Computed values

Compound  Space group  Case  Functional  Remark  Result
FeCoPtNi  No. 47  -  DFT (PBEsol)  -  a 3.583 Å; b lattice parameter 3.608 Å; lattice parameter c 3.685 Å; density ρ 12.85 g/cm³; nearest-neighbor distance averaged over all atoms 2.543 Å; shortest Fe nearest-neighbour distance 2.543 Å
CrWFe$_{10}$  No. 8  -  DFT (PBEsol)  -  density ρ 10.49 g/cm³; nearest-neighbor distance averaged over all atoms 2.393 Å; a 4.955 Å; b lattice parameter 7.864 Å; lattice parameter c 6.570 Å; ∠(a, c) of the conventional cell 100.9 °
In4ZrTe4  P-1  -  r2SCAN meta-GGA  -  formation energy per atom -0.5 eV atom⁻¹
Li2HPS4  P1  -  r2SCAN meta-GGA  -  formation energy per atom -0.8 eV atom⁻¹
ZrNi$_{2}$Al$_{5}$  No. 139  -  DFT (PBEsol)  -  volume 14 Å³ per atom
CaWMnP2  I-4m2  +1% uniaxial strain along [100]  MVS  -  magnetic moment per atom 0.6 Bohr magnetons per atom
MgZn$_{2}$SSe$_{2}$  No. 36  -  DFT-LDA  doubtful: it includes the strain energy of another functional's geometry  formation energy per atom -0.9 eV atom⁻¹
WCu$_{7}$  No. 225  -  DFT (PBEsol)  -  volume 12 Å³ per atom
V10Si6C  P-31m  -  PET-MAD-S 1.6 (machine-learned potential)  -  formation energy per atom -0.7 eV atom⁻¹
La$_{2}$BiTe  No. 47  -  PET-OMat-S (machine-learned potential)  -  energy relative to the ordered I41/amd structure 3.624 meV/atom
MgCd2Hg2Se5  C2  -  PET-MAD-S 1.6 (machine-learned potential)  -  K$_{0}$ 47 GPa
HfRu$_{5}$Al$_{4}$  No. 123  pressurized to 5 GPa  DFT-LDA  -  density of states N(E) averaged over approximately E$_{F}$ ± 0.2 eV 0.776 states/eV per atom
Zr$_{2}$PtNi  No. 38  -  PET-OMat-S (machine-learned potential)  -  softest optical mode frequency at q = 0 (negative if unstable) 115.2 cm-1
BiSF  P63mc  -  PET-MAD-S 1.6+D3(BJ) (machine-learned potential)  -  elastic stiffness coefficient c$_{44}$ 14.71 GPa; Poisson's ratio ν$_{H}$ in the Hill approximation 0.326
FeNi9Pd2  P4/mmm  -  PET-OMat-S (machine-learned potential)  -  elastic stiffness coefficient c$_{44}$ 114.2 GPa; Poisson's ratio ν$_{H}$ in the Hill approximation 0.305; polycrystalline longitudinal elastic wave velocity v$_{l}$ 5.639 km s⁻¹; transverse acoustic velocity v$_{T}$ in polycrystalline form 2.987 km s⁻¹; Debye temperature Θ$_{D}$ from the average sound velocity 438.3 K
TaSbO$_{5}$  No. 26  -  TPSS  -  hole effective mass (harmonic mean over directions) 2.149 m0